First-principles data

[r2SCAN meta-GGA] KZnP in P63/mmc: r2SCAN electronic dielectric constant = 7.02